Crystal	System	Method	Remark	Maximum ALD window temperature in a 50–400 °C scan [°C]
Ru thermal ALD on Ru(101̄5) with Ru(chd)(CO)₃ as the precursor and H₂O as the co-reactant	doses: 10 Pa for 2 s then 100 Pa for 10 s, with 5 s purges, chd: 1,3-cyclohexadiene	a mean-field microkinetic model on RPBE//rev-vdW-DF2 (worse than guessing on published processes)	this model missed its lab check; every site acts as a step edge in the model; the precursor already loosens a ligand as it lands; the model has no sink for the precursor's carbon, so any that stays limits growth; no sign that the precursor is stable; near this end, growth that counts as self-limited may still rise with the dose	300
Ir thermal ALD (CpIr(C2H4)2/purge/NH₃/purge/H₂/purge) on Ir(111)	doses: 10 Pa for 2 s then 100 Pa for 10 s then 100 Pa for 10 s, with 5 s purges	a mean-field microkinetic model on optB88-vdW//rev-vdW-DF2 (worse than guessing on published processes)	this model missed its lab check; the model has no sink for the precursor's carbon, so any that stays limits growth; no sign that the precursor is stable	400
thermal ALD of Rh on Rh(111) from Rh(MeCp)(chd), then O₂	doses: 10 Pa for 2 s then 100 Pa for 10 s, with 5 s purges, chd: 1,3-cyclohexadiene	a mean-field microkinetic model on r²SCAN+rVV10//rev-vdW-DF2 (worse than guessing on published processes)	this model missed its lab check; depends on steps whose barriers are unknown; the model has no sink for the precursor's carbon, so any that stays limits growth; no sign that the precursor is stable; the slab's lower magnetic state isn't used	400